First-principles data

A Ruᵢ center in ferroelectric orthorhombic zirconium(IV) oxide was studied in r2SCAN with HSE06 band edges (remark: a lower state may be missing; such peaks were too low in GaN), where its PL band maximum ħω_max for radiative capture of a VBM hole in charge state 0 equals 2.42 eV.